First-principles data

Within r²SCAN+rVV10, PbBr2 (Fm-3m) is found to have a frequency of the lowest-lying optical mode of 53 cm-1 and a max. Gamma-point phonon frequency (incl. LO/TO splitting) of 135 cm-1.
Within linear response in r²SCAN, Al2CdZr6Mg (Cmmm, no. 65) is found to have a dimensionless e-ph coupling constant of 0.57.
Within r²SCAN+rVV10, potassium tetrasilicate wadeite is found to have a frequency of the softest optical mode at the Brillouin-zone center of 89 cm-1 and a max. Gamma-point phonon frequency (incl. LO/TO splitting) of 1209 cm-1.
C14 Os2Sc was studied in DFT-r2SCAN, where its volumetric mass density equals 14.26 g cm⁻³, its energy above the lowest-energy combination of other phases equals -181 meV per atom, its cohesion energy equals 7.18 eV/atom and its N(E_F) equals 0.88 per eV per atom.